DFT results

We ran PBE0 on AlBP2 (Pmn21) and found that its calculated minimum direct band gap is 2.177 eV.

When WRuIrRh (Pmmm) (in the WRuIrCo lattice) is calculated with LDA, the N(E) within ~0.2 eV of EF is 0.448 states/eV per atom and the average electron speed at the Fermi level is 6.057 10⁵ m/s.

We ran PET-OMAD-S (machine-learned potential) on Ta2AlC MAX phase (P63/mmc) ((10-10) biaxial strain, ε = +2.4%) (remark: without LO-TO splitting) and found that its ω_max(Γ) is 680 cm-1.

When BeZnSi2Sb4 (I-4) is calculated with HSE06, the mh* (harmonic average over directions) is 0.164 m_e.

We ran LDA on ZrZn2Si (P4/mmm) and found that its calculated VBM–CBM gap is 0.00 eV.

When Ca4SeTe3 (Cmmm) is calculated with r2SCAN, the calculated minimum direct band gap is 1.941 eV.

When CrAu3 (Pm-3m) is calculated with r²SCAN-L, the E_form is 0.03 eV per atom.

When AgBS2 (I-42d) is calculated with SevenNet-l3i5 (machine-learned potential) (remark: without LO-TO splitting), the ω_max(Γ) is 593 cm-1.

We ran PBEsol on In2Ga2NSb3 (P3m1) and found that its N(E) within ~0.2 eV of EF is 0.196 states/eV per atom, its shear modulus (VRH average) is 23.61 GPa, its E_Hill is 61.93 GPa, its stiffness matrix element C11 is 83.58 GPa, its stiffness matrix element C12 is 40.51 GPa and its stiffness matrix element C13 is 33.56 GPa.

When ordered Mo0.5W0.5O3 (P-1) is calculated with PBEsol, the mean bond length at the Mo site for 6-fold coordination is 1.925 Å.

When Ag4Ta2AsPO12 (P1) is calculated with evGW0@PBEsol, the calculated VBM–CBM gap is 3.78 eV.

We ran HSE06 on MgScSi2 (P4/mmm) and found that its N(E) within ~0.2 eV of EF is 0.413 states/eV per atom, its average electron speed at the Fermi level is 6.819 10⁵ m/s, its shear modulus (VRH average) is 37.04 GPa, its E_Hill is 96.93 GPa, its stiffness matrix element C11 is 105.6 GPa and its stiffness matrix element C12 is 71.11 GPa.

We ran r2SCAN on Ta4CuAgAl6 (C2/m) and found that its average Ta-site bond length (12 nearest neighbors) is 2.825 Å.

When CsKO (R3m) is calculated with TASK (remark: doubtful), the mh* (harmonic average over directions) is 5.101 m_e.

When PbBe3TeSSe2 (Cm) is calculated with MACE-MPA-0 (machine-learned potential), the lowest zone-center optical phonon frequency (negative if imaginary) is 65.53 cm-1.

We ran r2SCAN on PB3O6 (C2) and found that its E_form is -2.30 eV per atom.